Crystal	System	Functional	Remark	Lower end of the band's harmonic frequency range [cm⁻¹]	ν̃_harm of the band's highest-wavenumber component [cm⁻¹]
amorphous SiO2 surface with 4.1 OH groups per nm²	band of the rock of CH3 bonded to N (mixed with the rock of CH3 bonded to C; the lower in wavenumber of 2 such; 3 modes per cell) at the reacting site before the step O-H* + (O)2Hf(NEtMe)2* → (O)3Hf(NEtMe)* + HNEtMe (earlier: Hf(NEtMe)4 binds at O-H and loses NEtMe as HNEtMe, then the grafted group loses NEtMe as HNEtMe to another O-H), supercell cross-section 1.5 nm²	r²SCAN+rVV10	such values missed their lab check in r2SCAN+rVV10; one small patch, and a learned potential made the glass	1098	1120